We ran DFT (r2SCAN) on BaPbSc4O8 (space group Pm) and found that its formation energy is -3.19 eV/atom.

We ran hybrid DFT (HSE06) on trigonal SnGeTe3 (space group P-31m) (remark: doubtful: it includes the strain energy of another functional's geometry) and found that its formation energy is -0.15 eV/atom.

When hexagonal CaAgBi (space group P-6m2) is calculated with GAM (remark: doubtful: it relaxed to a cell whose proportions differ from the given one's by over 8%), the formation energy is -0.23 eV/atom.

When Ba4Zr3O10 (space group I4/mmm) is calculated with hybrid DFT (HSE06), the formation energy is -3.39 eV/atom.

When TiPo (space group P63/mmc) is calculated with rev-vdW-DF2, the formation energy is 0.03 eV/atom.

When trigonal Hf2W7 (space group P-3m1) is calculated with DFT-PBEsol, the formation energy is 0.00 eV/atom.

We ran optB88-vdW on CSe2 (space group Pbcn) and found that its formation energy is 0.69 eV/atom.

When orthorhombic CoGaAl2 (space group Cmcm) is calculated with hybrid DFT (HSE06), the formation energy is -0.19 eV/atom.

We ran PET-OMat-S (machine-learned potential) on orthorhombic Ni8GaGe2 (space group Immm) and found that its formation energy is -0.25 eV/atom.

We ran MACE-MPA-0 (machine-learned potential) on orthorhombic BaRh2Sn (space group Pmmn) and found that its formation energy is -0.46 eV/atom.

We ran PET-OMat-S (machine-learned potential) on orthorhombic NbNiPd (space group Pmmn) and found that its formation energy is -0.30 eV/atom.

We ran rSCAN on Ti2Rh (space group I4/mmm) (remark: doubtful: it includes the strain energy of another functional's geometry) and found that its formation energy is -0.67 eV/atom.